First-principles data

| Compound | Space group | Case | Method | Remark | Result |
|---|---|---|---|---|---|
| L12 Ni₃Sn | - | XPS Ni 2p signal, reference: NiAl, in space group 221 | r2SCAN | - | BE relative to E_F 852.05 eV; XPS chemical shift -0.75 eV; core-level shift excluding final-state screening -0.50 eV; core-level shift due to final-state effects -0.25 eV |
| Mn3AlTe6 | Pm | - | r2SCAN+rVV10 | - | highest lattice vibrational frequency 334 1/cm; average phonon frequency ⟨ω⟩ 129 1/cm; Debye temp. (from avg. phonon frequency) 247 K; max. phononic bandgap width 65 1/cm; phonon zero-point energy E_ZP 23.9 meV/atom; heat capacity per unit mass at constant volume and 298 K 0.250 J g⁻¹ K⁻¹ |
| YGe2 | Cmmm | at 300 K | r2SCAN | - | wavenumber below which vibrational modes carry 50% of the heat current 62 1/cm; wavenumber below which vibrational modes carry 90% of the heat current 143 1/cm |
| Bi6MoO12 | R-3 | - | r2SCAN | - | energy above the convex hull 31 meV/atom; E_coh 4.29 eV per atom; density 8.75 g/cm³; formation energy with SOC -1.331 eV per atom |
| BiCrO₄ | P2/c, monoclinic | - | r2SCAN+U+rVV10 | - | density of states at the Fermi level with spin-orbit coupling 0.05 per eV per atom |
| Sc2CrTeO8 | Cmmm | - | r2SCAN | - | rms vibrational amplitude of Sc in the a direction at 298 K 0.067 Å; Sc rms displacement from equilibrium along b, ⟨u_b²⟩^(1/2), at 298 K 0.071 Å; rms vibrational amplitude of scandium in the c direction at 298 K 0.055 Å; rms vibrational amplitude of Cr in the a direction at 298 K 0.053 Å; Cr rms displacement from equilibrium along b, ⟨u_b²⟩^(1/2), at 298 K 0.065 Å; rms vibrational amplitude of chromium in the c direction at 298 K 0.055 Å |
| Ag2ZrF6 | P42/mnm | - | r2SCAN | has imaginary modes | maximum polar LO phonon wavenumber 563 1/cm |
| FOSc | P2₁/c, monoclinic | - | r2SCAN | - | rms vibrational amplitude of Sc in the a direction at 298 K 0.073 Å; Sc rms displacement from equilibrium along b, ⟨u_b²⟩^(1/2), at 298 K 0.074 Å; rms vibrational amplitude of scandium in the c direction at 298 K 0.080 Å; rms vibrational amplitude of O in the a direction at 298 K 0.093 Å; O rms displacement from equilibrium along b, ⟨u_b²⟩^(1/2), at 298 K 0.087 Å; rms vibrational amplitude of oxygen in the c direction at 298 K 0.089 Å |
| OSTh | P4/nmm, tetragonal | - | r2SCAN | - | vibrational free energy at 50 K 45 meV/atom; vibrational free energy at 100 K 43 meV/atom; vibrational free energy at 200 K 29 meV/atom; vibrational free energy at 298 K 6 meV/atom; vibrational free energy at 600 K -104 meV/atom; vibrational free energy at 1000 K -309 meV/atom |
| FNZn₂ | Pna2₁, orthorhombic | - | r2SCAN | - | average phonon frequency of the Zn atoms 176 1/cm; average phonon frequency of the N atoms 603 1/cm; average phonon frequency of the F atoms 211 1/cm |
| GeN₅TaY₂ | Cmc2₁, orthorhombic | n-type conduction | r2SCAN+SOC | The undoped crystal's own electrons and holes change the coefficient by 10 μV/K or more up to 10¹⁹ per cm³ at 900 K, and the second set's often at heavier doping and lower temperature too. Those values hang on the gap, and on giving electrons and holes the same relaxation time. r2SCAN usually makes a gap too narrow. HSE06 gives these bands a gap of 1.14 eV | 300 K Seebeck coefficient when doped to 1e+18 carriers per cubic centimeter -411 μV/K; 300 K Seebeck coefficient when doped to 1e+19 carriers per cubic centimeter -220 μV/K; 300 K Seebeck coefficient when doped to 1e+20 carriers per cubic centimeter -75 μV/K |
| laihunite (Fe₃O₈Si₂) | - | - | r2SCAN+U | - | average phonon frequency of the Fe atoms 234 1/cm; average phonon frequency of the Si atoms 573 1/cm; average phonon frequency of the O atoms 494 1/cm |